La-doped polar orthorhombic HfO2 (Pca2₁) with La on 6.25% of cation sites and charge-compensating vacancies on 1.56% of O sites ((111) thin film, in-plane biaxial strain -1%, one Hf30La2O63 quasirandom supercell, homogeneous ferroelectric switching along the polar/spacer layer-exchange path) was studied in r2SCAN+rVV10 (remark: not checked against measurements), where its polarization switching barrier equals 70.9 meV per formula unit, its energy of the switched state relative to the initial state, with the dopant sites unchanged equals 32.1 meV per formula unit, its half the switched polarization along c equals 50.5 μC cm⁻² and its out-of-plane P_s equals 29.7 μC cm⁻².

Within r2SCAN+rVV10, polar orthorhombic (Pca21) HfO2 with Al on 12.5% of the cation sites, Si on 6.25% of the cation sites and compensating vacancies on 3.12% of the O sites (stress-free, one quasi-random Hf26Al4Si2O62 cell, uniform polarization reversal with the polar and spacer layers swapping roles) (remark: not checked against measurements; includes an atom's hop to another site) is found to have a polarization switching barrier of 86.6 meV per formula unit, an energy of the switched state relative to the initial state, with the dopant sites unchanged of -24.0 meV per formula unit and a half the switched polarization along c of 39.6 μC cm⁻².

Within LDA, wurtzite AlN with Mg on 12.5% of the cation sites and Hf on 12.5% of the cation sites, with the dopants filling adjacent basal planes in turn (stress-free, Al36Mg6Hf6N48 cell, uniform polarization reversal through the layered hexagonal structure) (remark: not checked against measurements) is found to have a polarization switching barrier of 139.9 meV per formula unit, an energy of the switched state relative to the initial state, with the dopant sites unchanged of -0.1 meV per formula unit and a half the switched polarization along c of 128.5 μC cm⁻².

Within HSE06 on r2SCAN+rVV10 geometries, GaN (wurtzite), Mg content 8.33% and Ta content 4.17% of cation sites (zero external stress, single Ga42Mg4Ta2N48 SQS cell, concerted ferroelectric switching via layered hexagonal geometry) (remark: not checked against measurements) is found to have a polarization switching barrier of 393.5 meV per formula unit.

polar orthorhombic (Pca21) Hf0.5Zr0.5O2 with Mg on 6.25% of the cation sites and compensating vacancies on 3.12% of the O sites ((111) film at +2% biaxial strain, one quasi-random Hf15Zr15Mg2O62 cell, uniform polarization reversal through the tetragonal structure) was studied in PBEsol (remark: not checked against measurements; the tetragonal structure is distorted), where its polarization switching barrier equals 18.3 meV per formula unit, its energy of the switched state relative to the initial state, with the dopant sites unchanged equals -3.8 meV per formula unit and its half the switched polarization along c equals 42.1 μC cm⁻².